Computed values

delafossite platinum cobaltate; RPBE (remark: not checked against measurements); squared Drude plasma frequency (ħω_p)² along a: 27.2 eV²; cc component of the squared intraband plasma frequency, (ħω_p,cc)²: 0.0376 eV²
alpha-tungsten monoboride; r²SCAN+SOC (remark: not checked against measurements); squared Drude plasma frequency (ħω_p)² along a: 37.9 eV²; cc component of the squared intraband plasma frequency, (ħω_p,cc)²: 22.6 eV²